DFT results

[r2SCAN+rVV10] a rearranged form of amorphous InGaZnO4 with OH, after adsorbing 5.2 HCl per nm², 1.16 nm² cell (remark: a rebuilt layer, which a real surface needn't reach; one patch of a glass that a learned potential made): mean QTAIM (Bader) atomic charge in the starting surface, surface In subsequently bonded to 1 added Cl = 1.98 e, avg. Bader partial charge, surface In carrying 1 added Cl, after modification = 1.94 e, pre-modification average In–O back-bond distance (bonds that remain unbroken) at surface In sites that bind 1 added Cl = 2.182 angstrom, mean d(In–O) of intact back bonds, post-modification, surface In with 1 added Cl = 2.229 angstrom
[r2SCAN+rVV10] clean Al(111) surface after uptake of 10.9 S atoms/nm², 0.83 nm² surface cell (remark: a rebuilt layer, which a real surface needn't reach): mean q_Bader(Al) before modification, lifted surface Al bonded to 3 added S atoms = 0.01 e, pre-modification mean bond distance of intact back bonds to Al for lifted surface Al coordinated by 3 added S = 2.820 angstrom, Al–Al distance following modification, averaged over the intact back bonds of a lifted surface Al carrying 3 added S = 2.576 angstrom